Calculated properties

Ba2Pt6InAl [R-3m] by r²SCAN -> interband ε2 at 0.5 eV 49, interband ε2 at 0.75 eV 32, interband ε2 at 1 eV 37, interband ε2 at 1.25 eV 27, interband ε2 at 1.5 eV 29, interband ε2 at 2 eV 17
C3H6N2O [I41/a, #88] by r²SCAN+rVV10 -> effective hole mass parallel to the ab plane 4.6 m0, mh* along c 7.7 m0
BrCl2CsSr [P4/mmm, #123] by r²SCAN+rVV10 -> VB1–VB2 splitting 0.00 eV
CoZn4 [I4/mmm] by r²SCAN -> Vzz(Co) 0.23 ×10²¹ V/m², electric field gradient asymmetry η at the cobalt nucleus 0.57, magnitude of the Co quadrupole coupling constant 2.32 MHz, highest Co NQR frequency 0.480 MHz
PdV5W4 [P4/mmm, #123] by r²SCAN -> absorption cross section per unit volume of a small sphere in water from 400 to 700 nm 12 μm²/μm³, absorption cross section per unit volume of a small sphere in water from 700 to 1350 nm 3.4 μm²/μm³
Ag3Ga2Zn8 [R-3m, #166] by r²SCAN -> ε′(633 nm) -23, ε″(633 nm) 28
C20H18Br4Cl2I2N2O2 [P-1] by r²SCAN+rVV10 -> N 2p orbital occupancy per atom 2.5, barycentre of the filled part of the N 2p band referenced to the valence band edge Ev -6.52 eV, I 5p orbital occupancy per atom 5.6, barycentre of the filled part of the I 5p band referenced to the valence band edge Ev -0.15 eV, Br 4p orbital occupancy per atom 4.9, barycentre of the filled part of the Br 4p band referenced to the valence band edge Ev -2.80 eV
NdTlZn [P63/mmc, #194] by r²SCAN -> Fermi-level density of states 0.40 per eV per atom